Computed values

Within r²SCAN, Al3In4P7 [I-4m2] is found to have a net magnetic moment μ of 0.00 μ_B/atom.